Simulation summary

Formula & Case & Theory & Remark & Result \\
\hline
CH$_3$C(O)$_2$CHC(C)O_ads on ruthenium (10$\bar{1}$1) & - & r²SCAN+rVV10//rev-vdW-DF2 & the same calculation in rev-vdW-DF2 missed its lab check & formation energy (against CH4(g), H2O(g) and H2(g)) 4.74 eV \\
nitrogen incorporated in place of oxygen in a low-density amorphous InGaZnO$_4$ network (mass density 5.24 g/cm³) & at an O site originally bonded to Ga at 1.83 Å, Zn at 1.98 Å, In at 2.05 Å, Fermi level at the conduction band minimum, against ½N2 and ½O2 & DD-PBE0 & a learned potential made the glass; not checked against measurements, and a related check on crystals missed; one site in one model & formation energy (charge +1) 7.13 eV; formation energy (charge -1) 3.21 eV \\
Rh(211) with adsorbed cyclo-C(O)CCHCHCCHCHCH$_2$ & - & r²SCAN+rVV10//rev-vdW-DF2 & the same calculation in rev-vdW-DF2 missed its lab check; the slab's lower magnetic state isn't used & formation energy (against H2O(g), CH4(g) and H2(g)) 8.98 eV \\
Mo(cyclo[CCHCHCHCH])(CH2CHCH2)(CO)2 adsorbed on Mo(110) & - & RPBE//rev-vdW-DF2 & the same calculation in rev-vdW-DF2 missed its lab check & formation energy (against Mo(s), CH4(g), H2O(g) and H2(g)) 11.37 eV \\
N(CH3)2 adsorbed on N/Ti-terminated TiN(100) & - & rev-vdW-DF2 & this method missed its lab check & formation energy (against CH4(g), NH3(g) and H2(g)) 1.26 eV \\
Ir(CH$_2$CHCH$_2$)(CH$_2$CCH$_2$)_ads on iridium (211) & - & RPBE//rev-vdW-DF2 & the same calculation in rev-vdW-DF2 missed its lab check & formation energy (against Ir(s), CH4(g) and H2(g)) 5.61 eV \\
CH$_2$_ads on cobalt (0001) & - & r²SCAN+rVV10//rev-vdW-DF2 & the same calculation in rev-vdW-DF2 missed its lab check & formation energy (against CH4(g) and H2(g)) 1.06 eV \\
single Cl-for-O substitution in an amorphous oxide with cation composition In:Ga:Zn = 2:1:1 & at an O site originally bonded to Ga at 1.86 Å, Ga at 1.88 Å, Zn at 2.10 Å, In at 2.14 Å, Fermi level at the conduction band minimum, against ½Cl2 and ½O2 & HSE06 (relaxed in HSE06) & a learned potential made the glass; not checked against measurements; one site in one model & formation energy (charge +1) 2.75 eV \\
Co(CO)/Si-terminated CoSi$_2$(111) with an Co precoverage of 2.7 nm⁻² & 1.12 nm² cell & RPBE//rev-vdW-DF2 & the same calculation in rev-vdW-DF2 missed its lab check on clean surfaces & formation energy (against Co(s), CH4(g), H2O(g) and H2(g)) 1.04 eV; change in adsorption energy from the clean surface (positive if weaker) 0.40 eV \\
SiH$_3$SiH$_2$/C49-TiSi$_2$(021) (Si-terminated, a < c < b) & - & optB88-vdW//rev-vdW-DF2 & the same calculation in rev-vdW-DF2 missed its lab check & formation energy (against SiH4(g) and H2(g)) -0.89 eV \\
NiCp adsorbed on Ni/Si-terminated NiSi(111) & - & optB88-vdW//rev-vdW-DF2 & the same calculation in rev-vdW-DF2 missed its lab check & formation energy (against Ni(s), CH4(g) and H2(g)) 4.07 eV \\
NH_ads on tungsten (110) & - & r²SCAN+rVV10//rev-vdW-DF2 & the same calculation in rev-vdW-DF2 missed its lab check & formation energy (against NH3(g) and H2(g)) -1.72 eV \\
F-doped amorphous In-Zn-O (one F_O, In:Zn = 1:3) & at an O site originally bonded to Zn at 1.92 Å, Zn at 2.15 Å, In at 2.17 Å, In at 2.43 Å, Fermi level at the conduction band minimum, against ½F2 and ½O2 & HISS & a learned potential made the glass; not checked against measurements; one site in one model & formation energy (charge +1) -1.01 eV \\